crystal  case  functional  remark  ground-state Bader charge of O [e]
hydroxylated monoclinic HfO2(001), with 7.6 bridging OH per nm²  surface O atom (bonded to H, O and Hf; accepting an H bond from O; 0.8 Å above the adsorbate-free surface's top heavy atom) beside reacted XeF2 (split into Xe (with no bond to the surface) and 2 × F (on Hf)), coverage 0.95 per nm²  r2SCAN on r2SCAN+rVV10 geometries  other products may be lower  -0.69